{"formula": "ZnCd3S2Te2", "sg": "Cm", "xc": "DFT (r2SCAN)", "Zn-site bond length averaged over the 4 nearest neighbours [Å]": 2.480}
{"formula": "Bi₃SbSi₂Zn₂", "sg": "C2", "xc": "DFT-PBEsol", "Zn-site bond length averaged over the 4 nearest neighbours [Å]": 2.678}
{"formula": "AgGaTe₃Zn", "sg": "Cm", "xc": "DFT (r2SCAN)", "Zn-site bond length averaged over the 4 nearest neighbours [Å]": 2.649}